1. RbLiS in P4/nmm: r2SCAN meta-GGA specific heat capacity at constant volume cV (T = 298 K) 0.551 J/(g K)
2. CuAu-ordered AlGaAs2: r2SCAN meta-GGA specific heat capacity at constant volume cV (T = 298 K) 0.366 J/(g K)
3. LaTeO4F in C2/m: r2SCAN meta-GGA specific heat capacity at constant volume cV (T = 298 K) 0.400 J/(g K)
4. SnBa3P3 in P21/c: r2SCAN+rVV10 specific heat capacity at constant volume cV (T = 298 K) 0.267 J/(g K)
5. Sr3Sc(BO3)3 in R-3: r2SCAN meta-GGA specific heat capacity at constant volume cV (T = 298 K) 0.557 J/(g K)
6. Sr3TeSe2 in P-3m1: r2SCAN+rVV10 specific heat capacity at constant volume cV (T = 298 K) 0.266 J/(g K)
7. FeBr3 in R-3: r2SCAN+U+rVV10 specific heat capacity at constant volume cV (T = 298 K) 0.325 J/(g K)
8. Ca3SrS4 in Cmmm: r2SCAN meta-GGA specific heat capacity at constant volume cV (T = 298 K) 0.551 J/(g K)
9. TbRbS2 in R-3m: r2SCAN+rVV10 specific heat capacity at constant volume cV (T = 298 K) 0.305 J/(g K)
10. HgLiCsS2 in Cmme: r2SCAN+rVV10 specific heat capacity at constant volume cV (T = 298 K) 0.284 J/(g K)
11. Sr2Fe3O3Se2 in Pbam: r2SCAN meta-GGA specific heat capacity at constant volume cV (T = 298 K) 0.410 J/(g K)
12. Na5GeP3 in P21/c: r2SCAN meta-GGA specific heat capacity at constant volume cV (T = 298 K) 0.746 J/(g K)